First-principles data

crystal & symmetry & system & functional & remark & result \\
\hline
Pt-Ni-Cu compound PtNiCu$_{2}$ & P4/mmm & - & PBEsol+DMFT & - & largest lasting moment of a d shell in the paramagnet 0.476 μB; largest instantaneous moment of a d shell 1.030 μB \\
Hf-Nb-In compound HfNbIn & I4mm & neutral Nb antisite on the In site (NbIn), 27-atom supercell & DFT-HSE06 & - & density of states within about 0.4 eV of the Fermi level 0.595 states/eV per atom \\
Mg-Pt-Pd compound Mg$_{2}$PtPd$_{3}$ & Cmmm & - & PET-OMAD-S (machine-learned potential) & without LO-TO splitting & top optical phonon 294 cm⁻¹ \\
potassium gold phosphide (K$_{5}$AuP$_{2}$) & R$\bar{3}$m & (11$\bar{2}$0) surface, 8.3 Å thick film & HISS+SOC & - & theoretical smallest direct gap 0.387 eV \\